1. ZnO, S substitutional on O paired with a S substitutional on O (SO–SO), lowest-energy configuration for each charge state: HSE06 (remark: not checked against measurements) trace of the relaxation volume tensor for q = +2, EF at the VBM 29.5 Å^3, charge-state +2 relaxation volume, Fermi level pinned to the conduction band edge 34.7 Å^3, linear strain dependence of the formation energy under in-plane biaxial tension on (001), defect charge +2, Fermi level pinned at the valence band edge -221 meV/%, strain derivative of the defect formation energy for uniaxial stress along [100] (tensile strain positive), charge state +2, EF at the VBM, minimum over defect orientations -101 meV/%, formation energy change per unit tensile strain under [100] uniaxial stress, highest value over orientations, q = +2, EF at the valence band maximum 16 meV/%
2. AlN, Si substitutional on Al paired with a Zn substitutional on Al (SiAl–ZnAl), lowest-energy configuration for each charge state: HSE06 (remark: not checked against measurements) trace of the relaxation volume tensor for q = +1, EF at the VBM 0.5 Å^3, charge-state +1 relaxation volume, Fermi level pinned to the conduction band edge 7.5 Å^3, linear strain dependence of the formation energy under in-plane biaxial tension on (001), defect charge +1, Fermi level pinned at the valence band edge 45 meV/%, strain derivative of the defect formation energy for uniaxial stress along [100] (tensile strain positive), charge state +1, EF at the VBM, minimum over defect orientations 10 meV/%, formation energy change per unit tensile strain under [100] uniaxial stress, highest value over orientations, q = +1, EF at the valence band maximum 20 meV/%
3. diamond cubic Si [Fd-3m], Au on Si's site next to B on Si's site, in its lowest form at each charge: DD-r²SCAN (remark: the spin is unsure; the pair may not be bound) trace of the relaxation volume tensor for q = -1, EF at the VBM -13.5 Å^3, charge-state -1 relaxation volume, Fermi level pinned to the conduction band edge -10.8 Å^3, linear strain dependence of the formation energy under in-plane biaxial tension on (001), defect charge -1, Fermi level pinned at the valence band edge 106 meV/%, strain derivative of the defect formation energy for uniaxial stress along [110] (tensile strain positive), charge state -1, EF at the VBM, minimum over defect orientations 41 meV/%, formation energy change per unit tensile strain under [110] uniaxial stress, highest value over orientations, q = -1, EF at the valence band maximum 58 meV/%
4. zircon-type HfSiO₄, P substitutional on Si paired with an Y substitutional on Hf (PSi–YHf), lowest-energy configuration for each charge state: r2SCAN (remark: not checked against measurements) relaxation volume in charge state 0 6.8 Å^3, dE_f/dε for biaxial strain in the (001) plane, tension positive, q = 0 -186 meV/%, ∂E_form/∂ε for [100] uniaxial loading with free lateral relaxation, tensile strain positive, charge 0 -88 meV/%
5. GaN, Cd substitutional on Ga paired with a Mn substitutional on Ga (CdGa–MnGa), lowest-energy configuration for each charge state: HSE06 (remark: not checked against measurements) relaxation volume in charge state 0 7.5 Å^3, dE_f/dε for biaxial strain in the (001) plane, tension positive, q = 0 -181 meV/%, strain derivative of the defect formation energy for uniaxial stress along [100] (tensile strain positive), charge state 0, minimum over defect orientations -98 meV/%, maximum ∂E_form/∂ε over orientations, uniaxial tension along [100] with lateral relaxation, charge state 0 -43 meV/%
6. ordered Hf₀.₅Zr₀.₅O₂ [Pc, no. 7], F substitutional on O paired with an Y substitutional on Hf (FO–YHf), ordered alloy, ground-state structure in each charge state: r2SCAN (remark: not checked against measurements) relaxation volume in charge state 0 6.9 Å^3, dE_f/dε for biaxial strain in the (001) plane, tension positive, q = 0 -116 meV/%, ∂E_form/∂ε for [100] uniaxial loading with free lateral relaxation, tensile strain positive, charge 0 -39 meV/%